Calculated properties

Crystal; Symmetry; System; Method; E_vac − E_VBM [eV]
Mg2O3Zn; Immm; (001) facet, 18.1 Å thick layer; GGA-PBE; 4.39